Calculated properties

Q: What does MACE-MPA-0+D3(BJ) (machine-learned potential) give for ordered Ge0.75Si0.25O2 (C2/m)?
A: The formation energy per atom is -2.13 eV atom⁻¹.